We ran PBEsol on S on the Si site at the (131) twin boundary in C54 TiSi2 (one solute per 0.73 nm² of boundary, lattice parameters ordered a < b < c) (remark: not checked against measurements) and found that its segregation energy from a substitutional site in bulk TiSi2 (negative if bound) (most stable site) is -0.24 eV.